Q: What does BEEF-vdW give for Al₃CuTi₂W₁₀ (space group Fmm2, No. 42) (remark: doubtful: it includes the strain energy of another functional's geometry)?
A: The energy of mixing from TiW5Al2 and TiW5Cu2 in the P-4m2 structure is 15.27 meV/atom.